SnGe₂Si₉ (R3); DD-r2SCANH; calculated widest band gap in the vicinity of the Fermi level 0.932 eV; calculated highest occupied to lowest unoccupied eigenvalue gap 0.932 eV
Ti₂Zn₃Al₃ (Pmmm), neutral vacant zinc site (Va_Zn) (next to 6 Al, 4 Ti and 2 Zn), 32-atom simulation cell; r²SCAN (remark: doubtful: the average over energy may be far from the value at the Fermi level itself, and can even change the other way); density of states within about 0.4 eV of the Fermi energy 0.382 states/eV per atom
RbVN₂ (Fd3̄m), substitutional carbon on the nitrogen site (C_N), on 1 of 16 sublattice sites; SOGGA (remark: doubtful: the cell's symmetry or starting geometry may have kept it from a lower structure); energy of substitution 3.55 eV
Mn₂FePtNi₆Pd₂ (P1); r²SCAN; heat of formation -0.22 eV per atom
ordered Hf₀.₁₂₅Ti₀.₈₇₅N (C2/m); GGA-PBEsol; density of states within about 0.4 eV of the Fermi energy 0.408 states/eV per atom
MgIn6Sn2 (P-3m1); GGA-PBEsol (remark: doubtful); density of states within about 0.2 eV of the Fermi energy 0.407 states/eV per atom
YZr4Ru5 (P4/mmm), Sc substituting for Y, 1 in 4; PET-OMat-S (machine-learned potential); energy of substitution -0.45 eV
MgZn4S4Te (R3m), (11-20) surface, 7.9 Å film; PET-MAD-S 1.6 (machine-learned potential); γ_surf 0.40 J m-2
HfSn₃O₈ (P2), substitutional fluorine on the oxygen site (F_O) (site 4 of 4), on 1 of 16 sublattice sites; DFT-LDA; calculated widest band gap in the vicinity of the Fermi level 1.808 eV; calculated highest occupied to lowest unoccupied eigenvalue gap 0.000 eV
Ba₂SH₂ (P3̄m1), substitutional selenium on the sulfur site (Se_S), on 1 of 6 sublattice sites; DFT-LDA (remark: doubtful: it includes the strain energy of another functional's geometry); energy of substitution 0.37 eV
rock-salt TiN (Fm-3m), Pt substituting for Ti, 1 in 27; GGA-PBEsol; energy of substitution 7.98 eV
(112̄0) ScAl₂ surface (P6/mmm), 8.9 Å thick film; r²SCAN; density of states within about 0.2 eV of the Fermi energy 0.537 states/eV per atom
(100) AlB₂P₂As surface (I4̄m2), 5.2 Å thick film; SCAN (remark: doubtful: the cell's symmetry or starting geometry may have kept it from a lower structure); electron work function 5.28 eV
Cd₅ZnS₆ (P31m), substitutional bromine on the sulfur site (Br_S) (site 1 of 3), on 1 of 18 sublattice sites; GGA-PBEsol; calculated widest band gap in the vicinity of the Fermi level 1.123 eV; calculated highest occupied to lowest unoccupied eigenvalue gap 0.000 eV
purple plague (AuAl₂), substitutional hafnium on the gold site (Hf_Au), on 1 of 16 sublattice sites; r²SCAN; mean dopant-site bond length (CN = 8) 2.880 Å; change in average atomic volume 0.750 %
Ge₄TeS₃Se₄ (P1); PBEsol+D3(BJ) (remark: doubtful: it includes the strain energy of another functional's geometry); heat of formation -0.22 eV per atom